- Ta2CO in P-6m2: PBEsol calculated band gap 0.00 eV
- NbSi4W in C2/m, No. 12, +1.5% uniaxial strain parallel to [010]: PBEsol calculated band gap 0.00 eV
- BaH2 in P42/mnm: r²SCAN calculated band gap 2.28 eV
- Hg2AuBi in F-43m, at 1.5 GPa: r2SCAN+rVV10 calculated band gap 0.00 eV
- ordered CuIn0.5Al0.5O2 in P-6m2, No. 187, +2% uniaxial strain parallel to [0001]: BLYP+D3(BJ) calculated band gap 0.48 eV
- ordered Ge1.5Si1.5N4 in R3, No. 146, (0001) in-plane biaxial strain of -1.6%: LDA calculated band gap 3.38 eV
- LaAuO2 in R-3m, at 10 GPa: AM05 calculated band gap 2.55 eV
- K2Te (potassium telluride) in Fm-3m, No. 225: AM05 calculated band gap 2.27 eV